Simulation summary

According to GGA-PBEsol, RbKAg2Te2 (space group P-3m1, no. 164) has an E_form of -0.61 eV/atom.